Calculated properties

Q: What does r2SCAN+rVV10 give for Co(ClO4)2 [R-3]?
A: The bulk modulus B<sub>0</sub> is 25 GPa.

Q: What does r2SCAN+rVV10 give for C16H20Br4CdN6O8 [P-1]?
A: The elastic tensor component C<sub>45</sub> is -4.2 GPa, the elastic tensor component C<sub>46</sub> is 6.1 GPa and the elastic tensor component C<sub>56</sub> is -0.6 GPa.

Task: estimate the r2SCAN shifted to the HSE06 gap + SOC result for ordered Mg<sub>0.125</sub>Cd<sub>0.875</sub>Te [F-43m].
Answer: direct optical absorption coefficient α at λ = 589 nm 4.8 per μm and photovoltaic efficiency limit of a 0.5 μm film from direct optical transitions 28.8 %

Q: What does DFT (r2SCAN) give for Cs3AmSb2O6 [P-3m1]?
A: The mean net atomic charge of Cs from Bader analysis is 0.82 e, the mean net atomic charge of Am from Bader analysis is 2.15 e, the mean net atomic charge of Sb from Bader analysis is 1.69 e and the mean net atomic charge of O from Bader analysis is -1.33 e.

Q: What does DFT (r2SCAN) give for BaSr2 [Pnma]?
A: The volume is 60 Å³ per atom.

Task: estimate the DFT (r2SCAN) result for Cs<sub>2</sub>MnFe(CN)<sub>6</sub> (cesium manganese ferrocyanide) [Fm-3m].
Answer: E<sub>hull</sub> 0.0 meV per atom, atomisation energy per atom 5.51 eV per atom and mass per unit volume 3.07 g cm⁻³

Task: estimate the DFT (r2SCAN) result for the 121Sb Mössbauer spectrum of Ca2Rh3IrSb4 [P-4m2].
Answer: average isomer shift relative to InSb 1.77 mm/s

Task: estimate the r2SCAN+rVV10 result for La<sub>3</sub>PSe<sub>2</sub> [C2/c].
Answer: ΔE<sub>f</sub> -2.2 eV per atom